| Compound | Symmetry | Case | Theory | Remark | E<sub>f</sub> [eV] |
|---|---|---|---|---|---|
| HfSi<sub>4</sub>C<sub>5</sub> | I-4 | neutral interstitial C (C<sub>i</sub>), 40-atom host supercell, chemical potentials taken from the elemental phases | PBEsol | - | 4.32 |
| kyanite (Al2SiO5) | P-1 | neutral Si vacancy (site 1 of 2), 32-atom cell, from the pure elements | r2SCAN+rVV10 | doubtful: it includes the strain energy of another functional's geometry | 15.05 |
| TiTaAl6 | Cmmm | neutral Al-on-Ti antisite, 32-atom cell, from the pure elements | PET-OMAD-S (machine-learned potential) | - | 2.27 |
| C<sub>4</sub>Si | R-3m | neutral Si vacancy (V<sub>Si</sub>), 70-atom host supercell, C-rich regime | PBE | doubtful: it includes the strain energy of another functional's geometry | 5.45 |
| TaNbN<sub>2</sub> | P-6m2 | neutral interstitial N (N<sub>i</sub>), 32-atom host supercell, chemical potentials taken from the elemental phases | PBE | - | 4.59 |
| Pt<sub>3</sub>PdSi<sub>4</sub> | Pm | neutral N interstitial (N<sub>i</sub>), 32-atom host supercell, chemical potentials taken from the elemental phases | MACE-MPA-0 (machine-learned potential) | - | 0.61 |
| Ti3MoSi4 | Pmmm | neutral Mo-on-Ti antisite (site 3 of 3), under -1.5% of biaxial strain in the (010) plane (on the ordered crystal's own axes), 32-atom cell, from the pure elements | r2SCAN | - | 1.27 |
| rock-salt PbTe | Fm-3m | neutral Pb-on-Te antisite, 32-atom cell, Te-rich | PBEsol | - | 2.86 |